Computed values

rubidium magnesium hafnium sulfide (Rb2MgHfS4) (C2) | r2SCAN+rVV10 | enthalpy of formation: -1.61 eV/atom
lanthanum cobalt silicide (La2Co3Si5) (Ibam), no spin | DFT (r2SCAN) | enthalpy of formation: -0.61 eV/atom
NO3Cl (chlorine nitrate) (P2_1) | rev-vdW-DF2 | enthalpy of formation: -0.19 eV/atom
lead nickel fluoride (PbNi2F6) (Fm-3m) | DFT (PBE) | enthalpy of formation: -1.88 eV/atom
bcc technetium | DFT (r2SCAN) | enthalpy of formation: 0.23 eV/atom
intermetallic CaPt (Cmcm), no spin | DFT (r2SCAN) | enthalpy of formation: -0.94 eV/atom
nickel palladium gold oxide (Ni2Pd3Au2O8) (P-1) | DFT (r2SCAN) | enthalpy of formation: -0.59 eV/atom
Be2Al2O5 (Cmc21) | DFT (r2SCAN) | enthalpy of formation: -3.01 eV/atom